TaCoAg (Cmcm) by DFT (r2SCAN) -> volume 15.3 Å³/atom
orthorhombic CoV₅ (Cmmm) by DFT (r2SCAN) -> density of states within about 0.2 eV of the Fermi level 0.894 states/eV per atom